Simulation summary

crystal	space group	system	functional	remark	result
monoclinic HfO2	-	(Mg_Hf + Nb_Hf) complex, charge -2, spin 1/2, about C1 symmetry, nucleus: O with 1 Nb at 2.04 Å and 2 Hf at 2.04 to 2.14 Å, 2.04 Å from the atom with the most spin	HSE06 hybrid DFT	-	isotropic hyperfine interaction with the oxygen-17 nucleus 2.60 MHz; anisotropic part b of the ¹⁷O hyperfine interaction (A∥ = a_iso + 2b) -3.59 MHz; electric quadrupole interaction constant eQV_zz/h of O-17 -1.49 MHz; asymmetry parameter η 0.75; local spin population from Voronoi analysis 0.029 electrons; N_p↑ − N_p↓ in the atom's PAW sphere 0.005 electrons
one gallium atom incorporated on the scandium sublattice in the outermost plane of the scandium-terminated (010) face of ScSi	-	axes c < a < b	RPBE on rescaled rev-vdW-DF2 geometries	the same calculation in rev-vdW-DF2 missed its lab check on pure metals; run without spin, though it may be magnetic	substitution energy of Ga for Sc (Ga referenced to gas-phase GaH3 minus 3/2 H2, Sc to solid Sc) 0.52 eV
SrTiO3 (perovskite, 8 f.u. cell, 4 Pb in place of Sr)	-	1 SQS cell, unstressed, sp. gr. P42mc, a_pc ≤ b_pc ≤ c_pc	DFT-LDA	not checked against measurements	a-axis length 3.862 Å; lattice parameter b 3.862 Å; lattice constant c 3.933 Å; volume per f.u. 58.64 Å³; mean bridging-anion bond angle between neighbouring octahedra 170.3 degrees
single oxygen adatom on a bare RuAl(110) surface	-	-	RPBE	not checked against measurements	adatom binding energy relative to the free atom (negative = bound) -5.531 eV
α-cristobalite SiO2(101) surface with 4.9 single silanol groups/nm²	-	reaction O-SiHCl2* + H2 → O-SiH2Cl* + HCl (co-reactant's ligand exchange; following O-H* + SiHCl3 → O-SiHCl2* + HCl; the grafted Si is bonded to one O of the surface), 1.63 nm² surface cell	r²SCAN+rVV10	-	position of the slab's highest filled level on the vacuum scale prior to the reaction step -8.08 eV; E_LUMO − E_vac of the slab before reaction -1.37 eV; transition-state shift in the cell's outward dipole with respect to the surface before the reaction step 0.13 e Å
Al4Sb3As	P-43m	Pt on Al's site, an ordered alloy	DD-RSH-CAM	-	zero-phonon line for hole capture in charge state -1 0.76 eV; E_rel (h⁺ capture at q = -1) 0.15 eV; mean phonon energy ħω for hole capture at q = -1 24 meV; lower bound on the electron–phonon coupling strength (Huang–Rhys S) for hole capture at defect charge -1 6.3; classical activation energy for non-radiative capture of a hole by the defect with charge -1 0.60 eV; luminescence band maximum for radiative capture of a hole by the defect with charge -1 0.60 eV
Al(CH3) overlayer on Ir(100)	-	1.19 nm² surface supercell	r²SCAN+rVV10//rev-vdW-DF2	not checked against measurements; a forced packing, past saturation	average formation energy per adsorbed species at 10.9 per square nanometre, referred to solid aluminum and the gases CH4 and H2 -1.75 eV; average formation energy per adsorbed species at 11.8 per square nanometre, referred to solid aluminum and the gases CH4 and H2 -1.41 eV; average formation energy per adsorbed species at 13.4 per square nanometre, referred to solid aluminum and the gases CH4 and H2 -0.70 eV
AlP:Ge (F-43m, N_Ge = 3.8×10²⁰ cm⁻³, 1.56% of Al sites)	-	without spin-orbit coupling, periodic arrangement of neutral dopant atoms, undoped bulk r2SCAN cell dimensions	TASK on r²SCAN geometries	not checked against measurements; dopant states pin the Fermi level, so the carrier count is an estimate	spin magnetic moment per dopant atom 0.66 μB; μ(Ge) 0.14 μB; mag. moment on the atoms bonded to Ge 0.14 μB
diffusion of the pair of substitutional As and a vacancy on Si sites along the (110) twin boundary in MnP-type NiSi	-	-	RPBE	not checked against measurements	point-defect segregation energy from bulk NiSi (negative if exothermic) -0.69 eV
clean platinum (111) surface	-	ordered monolayer of the sulfonic acid C8H18O3S (R-SO3H → RSO3* + ½ H2, R = octyl), surface density 5 molecules per nm², 1 in each cell	optB88-vdW on rev-vdW-DF2 geometries	this kind of calculation missed its lab check; such changes were mostly too negative; noisy by about 0.05 eV; includes a rearrangement of the surface	ΔWF upon coating -2.41 eV
wurtzite AlN	-	substitutional vanadium on the aluminum site, charge -1, spin 3/2, about C1 symmetry, nucleus: Al with 4 N at 1.85 to 1.91 Å, 3.03 Å from the atom with the most spin, mean of 2 alike	PBEsol on HSE06 geometries	the isotropic part lacks core polarization	isotropic component of the aluminum-27 hyperfine interaction 6.43 MHz; axial part b of the aluminum-27 hyperfine interaction (A∥ = A_iso + 2b) 0.58 MHz
reaction Si(CH3)2(N(CH3)2)* → Si(CH3)(N(CH3)2)* + CH3* on W(110)	-	-	r²SCAN+rVV10//rev-vdW-DF2	not checked against measurements	reaction energy with each species adsorbed separately -0.68 eV